Computed values

## ordered AlP₀.₂As₀.₈ (R3m)
PET-OMat-S (machine-learned potential) results
c44: 36.32 GPa
Poisson's ratio νH in the Hill approximation: 0.256
calculated Vickers hardness (empirical relation): 6.177 GPa
speed of sound (longitudinal, polycrystalline): 6.092 km s⁻¹
polycrystalline shear wave velocity: 3.487 km s⁻¹
Debye temperature from elastic wave velocities: 405.7 K

## ordered Sn₀.₀₆₂₅Ge₀.₀₆₂₅Si₀.₈₇₅ (P-4m2)
PET-OMat-S (machine-learned potential) results
c44: 67.26 GPa
Poisson's ratio νH in the Hill approximation: 0.220
calculated Vickers hardness (empirical relation): 8.327 GPa
speed of sound (longitudinal, polycrystalline): 7.358 km s⁻¹
polycrystalline shear wave velocity: 4.409 km s⁻¹
Debye temperature from elastic wave velocities: 523.2 K

## α-Ta
vdW-DF-cx results
c44: 68.79 GPa
Poisson's ratio νH in the Hill approximation: 0.361
speed of sound (longitudinal, polycrystalline): 4.176 km s⁻¹
polycrystalline shear wave velocity: 1.950 km s⁻¹
Debye temperature from elastic wave velocities: 250.3 K
expt.: C44 82.55 GPa (cubic, single crystal, 298 K), Poisson's ratio 0.34 (polycrystal, annealed, commercial purity), longitudinal speed of sound 4100 m/s (bcc), transverse speed of sound 2036 m/s (293 K), Debye temperature 247 K (extrapolated to infinite temperature)

## Sb₂SeTe₂ (R3m)
MACE-MPA-0+D3(BJ) (machine-learned potential) results
c44: 26.60 GPa
Poisson's ratio νH in the Hill approximation: 0.294

## InGaAlP₃ (P3m1)
GFN1-xTB (tight binding) results
c44: 29.27 GPa

## MgCoO2 (R-3m)
rigid-ion Morse (force field) results
c44: 92.55 GPa

## Bi2SbTe3 (P3m1)
DFT-LDA results
c44: 38.61 GPa

## BaPd₅ (P6/mmm)
MACE-MPA-0 (machine-learned potential) results
c44: 47.78 GPa
Poisson's ratio νH in the Hill approximation: 0.302
speed of sound (longitudinal, polycrystalline): 3.867 km s⁻¹
polycrystalline shear wave velocity: 2.061 km s⁻¹
Debye temperature from elastic wave velocities: 251.8 K

## CdHgZn₂Te₄ (I-4)
Stillinger-Weber (force field) results
c44: 23.09 GPa
Poisson's ratio νH in the Hill approximation: 0.327
speed of sound (longitudinal, polycrystalline): 3.365 km s⁻¹
polycrystalline shear wave velocity: 1.706 km s⁻¹
Debye temperature from elastic wave velocities: 181.2 K

## PbZrO₂Se (P4/mmm)
MACE-MPA-0 (machine-learned potential) results
c44: 19.79 GPa
Poisson's ratio νH in the Hill approximation: 0.305
speed of sound (longitudinal, polycrystalline): 4.842 km s⁻¹
polycrystalline shear wave velocity: 2.565 km s⁻¹
Debye temperature from elastic wave velocities: 315.7 K

## Li7Cu2N3 (R-3m)
GGA-PBE results
c44: 24.19 GPa

## Li₂CdPb (Fm-3m)
r2SCAN meta-GGA results
c44: 35.66 GPa
Poisson's ratio νH in the Hill approximation: 0.294

## LaPdSb₂ (P4/nmm)
PET-OMat-S (machine-learned potential) results
c44: 20.54 GPa
Poisson's ratio νH in the Hill approximation: 0.322
speed of sound (longitudinal, polycrystalline): 3.483 km s⁻¹
polycrystalline shear wave velocity: 1.784 km s⁻¹
Debye temperature from elastic wave velocities: 200.9 K

## CaTl2Sn (P4/mmm)
PET-OMAD-S (machine-learned potential) results
c44: 18.95 GPa
Poisson's ratio νH in the Hill approximation: 0.327
speed of sound (longitudinal, polycrystalline): 2.644 km s⁻¹
polycrystalline shear wave velocity: 1.341 km s⁻¹
Debye temperature from elastic wave velocities: 150.0 K

## Hg2STe (P3m1), on the lattice of Cd2STe
PET-MAD-S 1.6+D3(BJ) (machine-learned potential) results
c44: 10.51 GPa
Poisson's ratio νH in the Hill approximation: 0.386
speed of sound (longitudinal, polycrystalline): 2.972 km s⁻¹
polycrystalline shear wave velocity: 1.278 km s⁻¹
Debye temperature from elastic wave velocities: 139.2 K

## Nb₃Zr₂N₅ (R-3m)
MACE-MPA-0 (machine-learned potential) results
c44: 143.2 GPa
Poisson's ratio νH in the Hill approximation: 0.366
speed of sound (longitudinal, polycrystalline): 7.308 km s⁻¹
polycrystalline shear wave velocity: 3.362 km s⁻¹
Debye temperature from elastic wave velocities: 499.9 K